Simulation summary

Calculations on an interstitial N atom (N_i) in monoclinic HfO2 (P21/c, monoclinic) (charge +2, spin 1/2, about C1 symmetry, nucleus: Hf with 7 O at 2.03 to 2.26 Å and 1 N at 2.93 Å, 2.93 Å from the atom with the most spin) with PBEsol on HSE06 geometries (remark: the isotropic part lacks core polarization) yield an isotropic hyperfine coupling constant of ¹⁷⁷Hf of 26.3 MHz and a dipolar ¹⁷⁷Hf hyperfine coupling constant T (A∥ = a_iso + 2T) of 2.02 MHz. Calculations on B on Si's site in HfSiO4 (I41/amd) (charge +1, spin 1, about C2v symmetry, nucleus: Hf with 8 O at 2.07 to 2.46 Å, 2.46 Å from the atom with the most spin) with r2SCAN on HSE06 geometries (remark: a lower, rearranged state exists; the isotropic part lacks core polarization) yield an isotropic hyperfine coupling constant of ¹⁷⁷Hf of -8.46 MHz and a dipolar ¹⁷⁷Hf hyperfine coupling constant T (A∥ = a_iso + 2T) of -0.32 MHz. With HSE06, we obtain for a vacancy of Hf in HfZrO4 (Pc) (polar orthorhombic phase, Hf and Zr in alternate (001) planes, charge -3, spin 1/2, about C1 symmetry, nucleus: Hf with 7 O at 2.04 to 2.26 Å, 3.21 Å from the atom with the most spin) (remark: this charge is never the stable one; the isotropic part lacks core polarization) an isotropic hyperfine coupling constant of ¹⁷⁷Hf of -2.84 MHz and a dipolar ¹⁷⁷Hf hyperfine coupling constant T (A∥ = a_iso + 2T) of -0.12 MHz.